First-principles data

Compound & Space group & Case & Theory & Average volume per atom [Å³/atom] \\
\hline
Ni3GaAs3 & P-1 & - & r²SCAN+rVV10 & 15 \\
YAu₂InSe₅ & #2 & - & r²SCAN+rVV10 & 28 \\
PmP₂O₆Br & #14 & - & r²SCAN+rVV10 & 16 \\
NaRuO₃ & #62 & - & HSE06 & 11 \\
RuIrTeO₆ & #102 & - & r²SCAN+rVV10 & 11 \\
ZnTa₂O₅ & #65 & - & r²SCAN & 14 \\
Ta2Te5 & P21/m & - & r²SCAN+rVV10 & 28 \\
KLiS & P4/nmm & - & r²SCAN+rVV10 & 21 \\
YMn₂Al₂B & #123 & - & r²SCAN & 15 \\
CoSbF₆ & #2 & - & r²SCAN+U+rVV10 & 13 \\
Au₂RuTe₃ & #15 & - & r²SCAN+rVV10 & 23 \\
FeIn₄Si₅ & #194 & - & r²SCAN & 20 \\
Pd₂Au₂MoTe₅ & #2 & - & r²SCAN+rVV10 & 24 \\
BaZnO & #139 & - & r²SCAN & 19 \\
CoInSn₂ & #139 & - & r²SCAN & 22 \\
SrAgAuGe & #25 & - & r²SCAN & 23 \\
W₂As₃ & #12 & non-spin-polarized & r²SCAN+rVV10 & 18 \\
HgNbSe₃ & #4 & - & r²SCAN+rVV10 & 25 \\
TiCoB₄ & #55 & - & r²SCAN & 8 \\
CuMgAuO2 & Pmm2 & - & r²SCAN & 12 \\
Cu₂FeAlO₄ & #164 & - & r²SCAN+U & 11 \\
Nd2EuVSe6 & Pnnm & - & r²SCAN & 25 \\
Zn2Sb2O5 & P21/c & no spin & r²SCAN+U+rVV10 & 15 \\
Hf₂S₅ & #51 & - & r²SCAN+rVV10 & 22 \\